Task: estimate the rev-vdW-DF2 result for the band of the antisymmetric Si-Cl stretch of Cl bonded to Si (2 modes per cell) at the reacting site after the step SiCl2(g) + Cl* → SiCl3* (at a surface Ge atom next to Si) on (2×1) phase of Cl-covered Si(001) (2.4 nm² supercell) (remark: not checked against measurements; the product may have lower forms).
Answer: absolute IR intensity A per cell (E-field perpendicular to the surface) 24 km/mol